Calculated properties

SrMgInSn2 (I-4m2); r2SCAN; unscreened Drude plasma frequency ħω_p: 4.41 eV; minimum Drude plasma frequency over polarization directions: 3.38 eV; lowest plasmon frequency: 11.67 eV; fraction of incident sunlight absorbed by an opaque specimen: 45 %; VLT (10 nm film): 21 %; width of the hyperbolic region: 0.00 eV